First-principles data

r²SCAN predicts that manganese at the coincidence-lattice interface between the (110) face of Mo and the (0001) face of Ti (most strongly compressed Mo site, area per solute 1.05 nm², surface cells matched 15:14, θ = 0.4°, ε(Ti) = 1.4% and -0.6%) (remark: not checked against measurements; an idealized interface, with no sites tried inside the Ti; the partner has distorted) has an E_seg vs. substitutional solute in bulk Mo (E_seg < 0: segregation favored) of 0.17 eV.